ZrRuSi in No. 189, sheared by +4.5% between the [1-100] and [11-20] axes; PET-OMAD-S (machine-learned potential); E(ε) − E(0): 10.01 meV/atom; shearing stress: 4.586 GPa
ZrSnS2Se2, two-dimensional crystal, -2% uniaxial strain along the shortest lattice vector; GGA-PBE (remark: doubtful); E(ε) − E(0): 3.557 meV/atom